DFT results

Pd3Au3Ag (space group P63/m), (0001) surface, 11.7 Å film by HSE06 hybrid DFT => WF 5.21 eV
monoclinic Rh2Pt5 (space group C2/m, monoclinic), (001) slab, d_slab = 12.2 Å by r2SCAN meta-GGA => WF 5.31 eV
monoclinic Hf2TiSe4Te2 (space group C2/m, monoclinic), two-dimensional structure, 1 layer thick by rVV10 => WF 5.17 eV
Pd4Au5 (space group I4/mmm), (100) surface, 12.8 Å film by r2SCAN meta-GGA => WF 4.90 eV
La4Y4Sc (space group I4/mmm), (001) surface, 7.6 Å film by r2SCAN meta-GGA => WF 2.79 eV
tetragonal Ti2Co2Cu (space group P4/mbm, tetragonal), (101) slab, d_slab = 10.5 Å by r2SCAN meta-GGA => WF 3.73 eV
tetragonal CoSn4 (space group P4/nbm, tetragonal), (101) slab, d_slab = 8.3 Å by r2SCAN meta-GGA => WF 4.42 eV
hexagonal Ti2Al (space group P63/mmc, hexagonal), (10-10) slab, d_slab = 11.7 Å by DFT (PBEsol) => WF 3.94 eV
TaNiB (space group Cmcm), (001) surface, 4.6 Å film by r2SCAN meta-GGA => WF 4.52 eV
rhombohedral Ru5Ni2 (space group R-3m, rhombohedral), (11-20) slab, d_slab = 6.6 Å by vdW-DF2 => WF 4.85 eV
monoclinic Fe2Ir5Ni2 (space group C2/m, monoclinic), (110) slab, d_slab = 10.6 Å by r2SCAN meta-GGA (remark: not the ground state) => WF 4.83 eV
cubic IrCoGe2 (space group Fm-3m, cubic), (110) slab, d_slab = 8.5 Å by DFT-LDA => WF 4.99 eV
RhAl3 (space group P63/mmc), (0001) surface, 11.6 Å film by HSE06 hybrid DFT => WF 3.95 eV
tetragonal WRh3Al2 (space group P4/mmm, tetragonal), (101) slab, d_slab = 11.0 Å by r2SCAN meta-GGA => WF 3.98 eV
tetragonal SrPtZn (space group P4/nmm, tetragonal), (100) slab, d_slab = 6.5 Å by r2SCAN meta-GGA => WF 3.32 eV
V2Mo, (110)-oriented slab, slab thickness of about 11 Å by HSE12s => WF 4.85 eV
Hf2IrPd, (001)-oriented slab, thickness ≈ 9 Å, indices referred to the ordered cell, Rh substituted for the outermost Ir by BEEF-vdW => WF 4.22 eV
BaSr, (10-10) film, about 11 Å thick, with Ca for the outermost Ba by DFT (PBEsol) => WF 2.62 eV
hexagonal Ca3Pd2Ga3Ge (space group P-62m, hexagonal), (10-10) slab, d_slab = 18.8 Å by DFT (PBEsol) => WF 2.92 eV
orthorhombic IrRh (space group Pmmn, orthorhombic), (110) slab, d_slab = 4.4 Å by DFT (PBEsol) => WF 5.44 eV
BaSr2In3 (space group P4/mmm), (101) surface, 7.7 Å film by HSE12s => WF 2.91 eV
monoclinic Ni3Si4 (space group C2/m, monoclinic), (001) slab, d_slab = 13.5 Å by HISS => WF 4.56 eV
tetragonal Sr2TcO4 (space group I4/mmm, tetragonal), (001) slab, d_slab = 19.2 Å by r2SCAN+rVV10 => WF 2.00 eV
orthorhombic Y3Si (space group Pnma, orthorhombic), (010) slab, d_slab = 9.0 Å by DFT-LDA => WF 3.08 eV